Computed values

* SrCo2V2O8 [I4_1cd, #110]: r²SCAN+U theoretical smallest valence-to-conduction band separation at the same k-point 2.82 eV
* Mg2Ti7O15 [P2_1/m, #11]: r²SCAN+U titanium 3d density of states at the Fermi energy per eV per titanium atom 0.22, oxygen 2p density of states at the Fermi energy per eV per oxygen atom 0.009